amorphous SiO2 with 4.1 OH per nm², reaction O-H* + AlMe2(OiPr) → O-AlMe2* + iPrOH (AlMe2(OiPr) = isopropoxodimethylaluminium) at a full inhibitor layer of acetic acid (bound by AcOH + OH* → C2H3O2* + H2O; 3.4 per nm²), 1.45 nm² cell, gas at 10 Pa by transition-state theory on HSE06-D3(BJ)//r²SCAN+rVV10 (remark: not checked against measurements; one patch of a glass that a learned potential made; the slab has a lower form; with estimated vibrations) -> common logarithm of the net per-site reaction rate in s⁻¹ at 150 °C, competition from other reactions ignored 0.8, common logarithm of the net per-site reaction rate in s⁻¹ at 250 °C, competition from other reactions ignored 0.2, common logarithm of the net per-site reaction rate in s⁻¹ at 350 °C, competition from other reactions ignored -0.4